{"compound": "P-3m1 Ca(OH)2(0001) on Fm-3m Rh(111)", "method": "r2SCAN+rVV10", "remark": "this method missed its lab check", "bulk static ε_r of the film material along the surface normal": 4.34, "bulk-crystal electronic permittivity of the film material in the film's out-of-plane direction": 2.49}
{"compound": "P4/nmm LaOF(100) on Fm-3m Ni(110)", "method": "r2SCAN+rVV10", "remark": "this method missed its lab check", "bulk static ε_r of the film material along the surface normal": 14.9, "bulk-crystal electronic permittivity of the film material in the film's out-of-plane direction": 3.55}
{"compound": "P21 HfZrO4(001) on I4/mmm WSi2(001)", "method": "r2SCAN+rVV10", "remark": "this method missed its lab check", "bulk static ε_r of the film material along the surface normal": 19.9, "bulk-crystal electronic permittivity of the film material in the film's out-of-plane direction": 4.82}
{"compound": "Pnma YScO3(100) on Im-3m W(110)", "method": "r2SCAN+rVV10", "remark": "this method missed its lab check", "bulk static ε_r of the film material along the surface normal": 20.6, "bulk-crystal electronic permittivity of the film material in the film's out-of-plane direction": 4.44}